Compound  Space group  Theory  Bulk modulus B_0 [GPa]
LiBeB  P21/m  PBE  55